Formula; Space group; Case; Theory; Remark; Result
ZrSi2; -; (110)-cut slab, thickness: approx. 7 Å; r2SCAN; doubtful; density of states within about 0.2 eV of the Fermi level 0.349 states/eV per atom
NiFe; Pmmn; (100) surface, 7.5 Å film; LDA; -; "density of states within about 0.2 eV of the Fermi level 1.108 states/eV per atom; spin polarisation near the Fermi level -52.52 %; largest spin moment on one atom 2.916 μB"
VW; Cmmm; (010) surface, 4.4 Å film; PBE; -; density of states within about 0.2 eV of the Fermi level 1.395 states/eV per atom
AuCuIn; Cmcm, orthorhombic; (001) surface plane, film thickness 11.3 Å; PBE+D3(BJ); -; density of states within about 0.2 eV of the Fermi level 0.363 states/eV per atom